compound & symmetry & system & theory & result \\
\hline
Ag2ThBa2Se5 & #12 & substitutional La on the Ba site (LaBa), substitution level 1/6 & r2SCAN+D3(BJ) & substitutional energy 0.64 eV \\
Pt3Hf2Mg2 & #160 & - & HSE06 & N(E) within ~0.4 eV of E_F 0.192 states/eV per atom \\